Computed values

Compound, Case, Functional, Remark, Cu 2p3/2 XPS peak position on a Fermi-referenced binding-energy scale calibrated with one measured line [eV], Cu 2p3/2 binding energy shift relative to the substrate peak [eV]
bare Cu(111), "surface Cu atom (bonded to 9 Cu, and to Br of the adsorbate; level with the adsorbate-free surface's top heavy atom; one of 5 alike) beside reacted SiBr4 (split into Br3Si (on Cu) and Br (on Cu)), coverage 1.14 per nm²", PBEsol ΔSCF on r²SCAN+rVV10 geometries, "its lab check passed, but had no case like this; other products may be lower", 932.62, -0.19